{"formula": "CaCO₃", "sg": "P2₁/m", "expt.": "CaCO3 (R-3c): formation enthalpy = -1206.9 kJ/mol, or -2.5017 eV/atom (298 K)", "xc": "DFT (r2SCAN)", "E_form [eV/atom]": -2.42}
{"formula": "MnLi₂S₂", "sg": "I2₁2₁2₁", "xc": "DFT (r2SCAN)", "volumetric mass density [g cm⁻³]": 2.43, "E_coh per atom [eV/atom]": 3.78}
{"formula": "KNbS2", "sg": "P63/mmc", "xc": "hybrid DFT (HSE06)", "computed E_gap [eV]": 1.36}
{"formula": "HP-Bi₂O₃", "expt.": "Bi2O3 (β, tetragonal, P-421c): band gap = 2.58 eV", "xc": "hybrid DFT (HSE06)", "computed minimum direct energy gap [eV]": 2.63}
{"formula": "GaFeZnO₄", "sg": "Imma", "xc": "r2SCAN+U", "computed E_gap [eV]": 2.05}
{"formula": "LaLiSi", "sg": "I4₁md", "xc": "DFT (r2SCAN)", "volume per atom [Å³/atom]": 23.4}
{"formula": "GdCo2Si2", "sg": "I4/mmm", "xc": "DFT (PBE)", "volumetric mass density [g cm⁻³]": 7.39, "formation energy with respect to competing phases [meV per atom]": -79, "E_coh per atom [eV/atom]": 5.38, "DOS(E_F) [per eV per atom]": 0.55}
{"formula": "alpha-GaGeTe", "xc": "hybrid DFT (HSE06)", "computed minimum direct energy gap [eV]": 0.89}
{"formula": "Ti₄P₇", "sg": "Pm", "xc": "DFT (r2SCAN)", "E_form [eV/atom]": -0.86}
{"formula": "Al₂MgGeO₆", "sg": "R3", "xc": "hybrid DFT (HSE06)", "computed E_gap [eV]": 6.43}
{"formula": "Li2PdBi", "sg": "F-43m", "xc": "DFT (r2SCAN)", "net spin moment [μ_B/atom]": 0.00}
{"formula": "Ba3Tb2O5I2", "sg": "P42/mnm", "xc": "r2SCAN+rVV10", "volumetric mass density [g cm⁻³]": 6.43, "formation energy with respect to competing phases [meV per atom]": 34}
{"formula": "Pb₃Li₁₄Rb₂O₁₄", "sg": "Immm", "xc": "DD-r2SCANH with spin-orbit coupling", "lowest direct band-to-band transition energy minus band gap in DD-r2SCANH [eV]": 0.30}
{"formula": "Ni₄CoSr", "sg": "Cmmm", "xc": "DFT (r2SCAN)", "volumetric mass density [g cm⁻³]": 7.34, "formation energy with respect to competing phases [meV per atom]": 85, "E_coh per atom [eV/atom]": 4.13, "DOS(E_F) [per eV per atom]": 0.73}
{"formula": "As₂Se₂S", "sg": "P2₁/c", "xc": "HSE06+D3", "net spin moment [μ_B/atom]": 0.00}
{"formula": "Mn₃Ta₃BP₂", "sg": "P6̄2m", "xc": "the learned potential PET-OMATPES, at its own relaxed structure and not DFT's", "mean atomic volume of the MLFF-optimized structure [Å³/atom]": 12.58, "ML-potential energy of formation for structures optimised with the same potential [eV/atom]": -0.689, "ML-potential decomposition energy (negative if stable, all structures relaxed with the same potential) [meV per atom]": 47}
{"formula": "CrFeS₃", "sg": "C2/m", "xc": "DFT (r2SCAN)", "volumetric mass density [g cm⁻³]": 3.65, "formation energy with respect to competing phases [meV per atom]": 72, "E_coh per atom [eV/atom]": 4.14}
{"formula": "Ru₂K₃O₈", "sg": "R3̄m", "case": "double counting: following, kelvin: 600", "xc": "PBEsol+DMFT at 600 K", "percentage of magnetic-ion-derived states at the poorer edge of the DMFT gap E_g, reported as 0 if E_g is zero or set by a wide band [%]": 0.0}
{"formula": "Cs₂Be₂S₃O₁₂", "sg": "Cm", "xc": "DFT (r2SCAN)", "volume per atom [Å³/atom]": 16.4}
{"formula": "TiW5Tc2", "sg": "Pn-3m", "xc": "DFT (r2SCAN)", "net spin moment [μ_B/atom]": 0.00}
{"formula": "Ge₂ON₂", "sg": "Cmc2₁", "xc": "DFT (PBE)", "E_form [eV/atom]": -0.50}
{"formula": "VOsBiK₃O₈", "sg": "P1", "xc": "a learned potential, on a structure that the potential relaxed and DFT didn't", "equilibrium volume V_0 from ML force field relaxation only (no DFT relaxation) [Å³/atom]": 16.15, "E_f (MLIP energy and geometry, not DFT-relaxed) [eV/atom]": -1.734, "ΔE_MLIP vs. competing phases (MLIP-relaxed, not DFT-relaxed) [meV per atom]": 86}
{"formula": "Nb₃KTe₆", "sg": "P6̄2m", "xc": "r2SCAN+rVV10", "volume per atom [Å³/atom]": 32.8}
{"formula": "FeThSi", "sg": "I4₁md", "xc": "DFT (r2SCAN)", "formation energy with respect to competing phases [meV per atom]": 65, "DOS(E_F) [per eV per atom]": 0.58}
{"formula": "KCrTe2", "sg": "Fd-3m", "xc": "DFT (r2SCAN)", "net spin moment [μ_B/atom]": 0.75}
{"formula": "CrLaO₃", "sg": "Pnma", "expt.": "band gap = 3.21 eV (powder)", "xc": "DFT (r2SCAN)", "computed minimum direct energy gap [eV]": 2.48}
{"formula": "LaNb6S8", "sg": "R-3", "xc": "DFT (PBE)", "E_form [eV/atom]": -1.13}
{"formula": "RuNaAsO₆", "sg": "C2", "xc": "DFT (r2SCAN)", "computed minimum direct energy gap [eV]": 0.35}
{"formula": "VMg₃O₄", "sg": "Cmmm", "xc": "hybrid DFT (HSE06)", "computed E_gap [eV]": 3.18}
{"formula": "YbOsIrB2", "sg": "Fdd2", "case": "no spin", "xc": "DFT (r2SCAN)", "E_form [eV/atom]": -0.64}
{"formula": "SnNiO₃", "sg": "R3̄", "xc": "r2SCAN+U", "net spin moment [μ_B/atom]": 0.00}
{"formula": "antiperovskite Sr₃SbN", "xc": "DFT (r2SCAN)", "shear modulus G [GPa]": 41.6, "modulus of elasticity [GPa]": 98}